First-principles data

With r2SCAN+U ΔSCF, scaled to measurement, we obtain for K₂SiF₆ (P3̄m1) an estimated energy of the first 4f–5d absorption band of Eu²⁺ of 3.93 eV. Calculations on NaBaI₃ (R3̄) with r2SCAN+U ΔSCF, scaled to measurement yield an estimated energy of the first 4f–5d absorption band of Eu²⁺ of 3.00 eV. With r2SCAN+U ΔSCF, scaled to measurement, we obtain for BaBr₂ (Pbca) an estimated energy of the first 4f–5d absorption band of Eu²⁺ of 3.24 eV. Calculations on NaBaThF₇ (P2₁/m) with r2SCAN+U ΔSCF, scaled to measurement yield an estimated energy of the first 4f–5d absorption band of Eu²⁺ of 3.44 eV. With r2SCAN+U ΔSCF, scaled to measurement, we obtain for KNaSiO₃ (P2₁) an estimated energy of the first 4f–5d absorption band of Eu²⁺ of 2.85 eV. With r2SCAN+U ΔSCF, scaled to measurement, we obtain for K₂NaAlP₂ (Ibam) an estimated energy of the first 4f–5d absorption band of Eu²⁺ of 1.79 eV. Calculations on KBa₄B₃N₆ (R3̄m) with r2SCAN+U ΔSCF, scaled to measurement yield an estimated energy of the first 4f–5d absorption band of Eu²⁺ of 2.17 eV. With r2SCAN+U ΔSCF estimate, scaled to measurement, we obtain for rocksalt KBr an estimated energy of the first 4f–5d absorption band of Eu²⁺ of 3.11 eV. Calculations on cubic perovskite RbMgF₃ with r2SCAN+U ΔSCF, scaled to measurement yield an estimated energy of the first 4f–5d absorption band of Eu²⁺ of 3.84 eV. With r2SCAN+U ΔSCF, scaled to measurement, we obtain for Sr2MgBr6 (P21/c) an estimated energy of the first 4f–5d absorption band of Eu²⁺ of 3.20 eV. Calculations on Ca2SiS4 (Pnma) with r2SCAN+U ΔSCF, scaled to measurement yield an estimated energy of the first 4f–5d absorption band of Eu²⁺ of 2.27 eV. Calculations on Ca(N₃)₂ (Fddd) with r2SCAN+U ΔSCF, scaled to measurement yield an estimated energy of the first 4f–5d absorption band of Eu²⁺ of 2.44 eV. With r2SCAN+U ΔSCF, scaled to measurement, we obtain for SrAlF5 (C2/c) an estimated energy of the first 4f–5d absorption band of Eu²⁺ of 3.45 eV. With r2SCAN+U ΔSCF, scaled to measurement, we obtain for Rb6Ba3P4S16 (I-4c2) an estimated energy of the first 4f–5d absorption band of Eu²⁺ of 2.53 eV. Calculations on NaBO2 (R-3c) with r2SCAN+U ΔSCF, scaled to measurement yield an estimated energy of the first 4f–5d absorption band of Eu²⁺ of 2.76 eV.